Simulation summary

HSE06 predicts that the (100) surface of CaRhSb2 (P4/nmm, tetragonal) (t_film = 8.6 Å) (remark: doubtful: it includes the strain energy of another functional's geometry) has a γ_surf of 0.57 J/m2.

PBEsol gives the (11-20) surface of SrZn2P2 (P-3m1, trigonal) (t_film = 4.0 Å) a γ_surf of 0.73 J/m2.

HSE06 predicts that the (100) surface of Mn3Fe4 (C2/m) (8.0 Å film) (remark: doubtful: it includes the strain energy of another functional's geometry) has a γ_surf of 0.78 J/m2.

LDA gives the (11-20) surface of Sr2PdCuAs2 (P-6m2, hexagonal) (t_film = 8.4 Å) (remark: doubtful: it includes the strain energy of another functional's geometry) a γ_surf of 1.11 J/m2.